Q: What does DFT-PBE give for Mo2ZrHfN4 in P-6m2, #187?
A: The cell parameter a is 2.964 Å, the unit-cell edge length c is 23.40 Å, the D_calc is 9.654 g cm⁻³, the average nearest-neighbor distance is 2.210 Å, the minimum first-shell distance around Hf is 2.317 Å and the maximum first-shell Hf–neighbour separation r_max is 2.317 Å.